DFT results

the reaction Rh(MeCp)(chd)* → Rh(cyclo[CH2CHCHCHCHCH])(MeCp)* + H* on Rh(211) precovered with 11.2 H per nm² (1.78 nm² cell, chd: 1,3-cyclohexadiene) was studied in RPBE//rev-vdW-DF2 (remark: the barrier may be too low, as DFT didn't follow the whole path; DFT didn't follow the whole path), where its apparent activation energy relative to the gas-phase reactant equals 1.36 eV.
Within r²SCAN+rVV10//rev-vdW-DF2, CH3CH(CH3)OH(ad) → CH3CH(CH2)OH(ad) + H(ad) on Cp/Mo(110) (Cp precoverage 2.3 × 10¹⁴ cm⁻²) (1.75 nm² cell) (remark: the same calculation in rev-vdW-DF2 missed its lab check on clean surfaces' barriers; any barrier to entering the layer is left out) is found to have an apparent activation energy relative to the gas-phase reactant of -0.19 eV.
HCOOH(ads) → HCOO(ads) + H(ads) on Ru(0001) with 1.3 nm⁻² of preadsorbed 2,3-dimethylbutadiene (1.59 nm² cell, dmbd: 2,3-dimethylbutadiene) was studied in rev-vdW-DF2 (remark: this method missed its lab check on clean surfaces' barriers; any barrier to entering the layer is left out), where its apparent activation energy relative to the gas-phase reactant equals -0.61 eV.